DFT results

We ran MACE-MPA-0 (machine-learned potential) on tetragonal Al$_4$CuIr in P4/mmm, #123 and found that its elastic stiffness coefficient c$_{44}$ is 50.65 GPa, its ν$_{VRH}$ is 0.300, its longitudinal sound velocity v$_l$ (polycrystalline) is 5.639 km s⁻¹, its polycrystalline transverse sound velocity is 3.014 km s⁻¹ and its Θ$_D$ (elastic) is 391.8 K.